Computed values

According to r2SCAN, the 197Au Mössbauer resonance in Ca$_8$PdAu$_2$ [Cm, no. 8] has a quadrupolar splitting for Au of -1.87 mm/s, a zz component of the Au electric-field-gradient tensor in its principal axis system of -17.1 ×10²¹ V/m² and a η of the EFG at Au of 0.42.

At the r2SCAN level, the 193Ir Mössbauer resonance in Mg$_2$Rh$_9$Ir [P4/mmm, no. 123] shows a quadrupolar splitting for Ir of -0.40 mm/s, a zz component of the Ir electric-field-gradient tensor in its principal axis system of -2.61 ×10²¹ V/m² and a η of the EFG at Ir of 0.00.

According to r2SCAN, the 197Au Mössbauer spectrum of Y4Ru2Au [R-3m] has a quadrupolar splitting for Au of 0.09 mm/s, a zz component of the Au electric-field-gradient tensor in its principal axis system of 0.85 ×10²¹ V/m² and a η of the EFG at Au of 0.00.

At the r2SCAN level, the 197Au Mössbauer spectrum of LaAuGa [P-6m2] shows a quadrupolar splitting for Au of 5.65 mm/s, a zz component of the Au electric-field-gradient tensor in its principal axis system of 53.3 ×10²¹ V/m² and a η of the EFG at Au of 0.00.